Calculated properties

Calculations on an O atom (bonded to 1 P at 1.59 Å and 1 Si at 1.60 Å with an angle of 166°; bonded to the added P; 4.0 Å into the amorphous SiO2 from the interface) at a Si dangling bond (backed by three O) with P in place of the Si (charge 0; 4.3 Å into the amorphous SiO2 from the interface) in a stack of SiO2/Si(110) with PBEsol ΔSCF on HSE06 geometries (remark: atoms' shifts narrowly missed their lab check; one small model of the interface) yield an O 1s core-level shift (CLS) referenced to the same atom in the defect-free cell of 0.04 eV, an initial-state part of the defect-induced O 1s BE shift (same atom, with vs. without the defect) of 0.29 eV and a final-state component of the O 1s CLS vs. the same atom in the defect-free cell of -0.25 eV.
Calculations on an O atom (bonded to 4 Hf at 2.11 to 2.35 Å; 2.1 Å from the defect's centre; 1.6 Å into the amorphous HfO2 from the SiO2/HfO2 interface nearest the channel's upper face) at an O vacancy (charge 0; 3.5 Å into the amorphous HfO2 from the SiO2/HfO2 interface nearest the channel's upper face) in a stack of HfO2/SiO2 on Si(110) with PBEsol ΔSCF on HSE06 geometries (remark: atoms' shifts narrowly missed their lab check; one small model of the interface; includes this model's interface dipole) yield an O 1s core-level shift relative to the mean binding energy inside the defect-free amorphous SiO2 on the channel's upper face of -1.06 eV, an initial-state part of the O 1s shift relative to the mean line inside the amorphous SiO2 on the channel's upper face without the defect of 0.31 eV and a final-state contribution to the O 1s core-level shift, referenced to the mean line in the defect-free amorphous SiO2 on the channel's upper face of -1.37 eV.
Calculations on a Tc substitutional on Ti in rutile TiO2 [P42/mnm] (charge +3, atom: O with 1 Tc at 1.80 Å and 2 Ti at 2.14 Å, 1.8 Å from the defect) with HSE06 ΔSCF on r2SCAN geometries (remark: such values missed their lab check) yield a change in oxygen 1s binding energy from its perfect-crystal value of 0.88 eV.
With HSE06 ΔSCF on r2SCAN geometries, we obtain for an O atom (neighbours Zn at 1.86 Å (which has 3 O), Zn at 1.95 Å (4 O), Zn at 2.14 Å (4 O), In at 2.17 Å (5 O); 2.46 Å from the defect) at an O vacancy (charge +2; the missing O was bonded to 1 In and 3 Zn; nearest metals Zn at 2.0 Å, Zn at 2.2 Å, Zn at 2.5 Å, In at 2.6 Å and In at 3.3 Å) in amorphous In-Zn mixed oxide with a molar In-to-Zn ratio of 1:5 (remark: not checked against measurements; a learned potential made the glass; without the cell's charged background, about 0.2 eV higher per unit of positive charge) a ΔEB(O 1s) with respect to the pristine-film O average of 0.52 eV.
With LAK ΔSCF on r2SCAN geometries, we obtain for an O atom (neighbours In at 2.05 Å (which has 6 O), In at 2.05 Å (6 O), In at 2.11 Å (6 O)) in a-InGaZnO (In:Ga:Zn = 3:1:1) (defect-free, quenched sample 7) (remark: not checked against measurements; a learned potential made the glass) a ΔEB(O 1s) with respect to the pristine-film O average of -0.23 eV.
Calculations on an O atom (in CO; bonded to C) of reacted CO (turned into C2H3O (with CH3 from the slab, on O)) on α-cristobalite SiO2(101) with 4.9 OCH3 per nm² (coverage 0.61 per nm²) with r2SCAN ΔSCF on r2SCAN+rVV10 geometries (remark: not checked against measurements; other products may be lower) yield an O 1s core-level shift (CLS) from the line of O bound to C in gas-phase CO of -6.07 eV, an initial-state contribution to the O 1s core-level shift relative to O bonded to C in gas-phase CO of -3.66 eV and a final-state term of ΔBE(O 1s) vs. gas-phase CO (reference O bonded to C) of -2.41 eV.
Calculations on an O atom (neighbours Ga at 1.83 Å (which has 4 O), Ga at 1.88 Å (5 O), Zn at 2.04 Å (5 O), Ga at 2.13 Å (5 O)) in amorphous Ga-Zn mixed oxide with a molar Ga-to-Zn ratio of 5:1 (defect-free, quenched sample 6) with HSE06 ΔSCF on r2SCAN geometries (remark: not checked against measurements; a learned potential made the glass) yield a ΔEB(O 1s) with respect to the pristine-film O average of -0.03 eV.
Calculations on a S substitutional on O neighboring a Lu substitutional on Hf in monoclinic HfO2 (charge +1, on the O site with 3 Hf at 2.04 to 2.14 Å, atom: O with 1 S at 1.72 Å, 2 Hf at 2.14 to 2.49 Å and 1 Lu at 2.21 Å, 1.7 Å from the defect) with HSE06 ΔSCF on r2SCAN geometries (remark: such values missed their lab check) yield a ΔEB(O 1s) relative to the same site in the perfect lattice of 2.13 eV and a ΔEB(O 1s) relative to the perfect-crystal O site average of 1.88 eV.